DFT results

Formula  Space group  System  Method  Remark  Result
rhombohedral ordered Cd₀.₅Zn₀.₅S₀.₂₅Se₀.₇₅  No. 160  -  r2SCAN+D3(BJ)  -  calculated widest gap near the Fermi level 1.133 eV; calculated gap between filled and empty levels 1.133 eV
monoclinic Ti₄CuSi₄  No. 12  neutral Si vacancy (9-fold site), 27-atom cell  DFT (PBEsol)  -  density of states within about 0.4 eV of the Fermi level 0.650 states/eV per atom
Sc3CoIn3Ge2  P-62m  (10-10) surface, 18.2 Å film  hybrid DFT (HSE06)  doubtful: it includes the strain energy of another functional's geometry  surface energy 0.99 J/m2
orthorhombic HfWSi  No. 62  Cr at the W position, 1 in 8  MACE-MPA-0 (machine-learned potential)  -  substitution energy 0.09 eV
tetragonal MgAl₂Se₄  No. 121  Br at the Se position, 1 in 20  hybrid DFT (HSE06)  -  substitution energy 1.92 eV
monoclinic NbTeSeI₂  No. 12  -  DFT (r2SCAN)  -  calculated smallest direct gap 1.126 eV
Sr2NiO3Cl  P4/nmm  (100) surface, 7.6 Å film  HISS  doubtful: it includes the strain energy of another functional's geometry  surface energy 0.71 J/m2
Co4PtNiAl2  C2/m  neutral Co-on-Al antisite, 32-atom cell  DFT (r2SCAN)  -  density of states within about 0.4 eV of the Fermi level 0.795 states/eV per atom; spin polarisation near the Fermi level -62.75 %; net spin moment of the cell 30.26 μB; largest spin moment on one atom 1.805 μB